Computed values

At the r2SCAN+rVV10 level, the band of the bend of CH bonded to two C and Ru (mixed with the C-C stretch of CH bonded to two C and Ru; the 3rd highest in wavenumber of 5 such; 2 modes per cell) at the reacting site before the step O-Ru(C5H5)* + H2O → O-Ru(OH)* + CpH (earlier: RuCp2 binds at O-H and loses Cp as CpH) on α-cristobalite SiO<sub>2</sub>(101) surface with 4.9 single silanol groups per nm² (1.6 nm² supercell) (remark: not checked against measurements) shows an out-of-plane IR intensity per cell of 2.8 km/mol.